First-principles data

## Heusler GdCu2In
PBE results
G: 34.6 GPa
elastic modulus: 91 GPa